Computed values

L12 Ni3Pd | PBE | average volume per atom: 12.1 Å³ per atom
In8Ga4PNSb10 in P3m1 | PBE0+D3(BJ)-ATM | calculated bandgap energy: 0.00 eV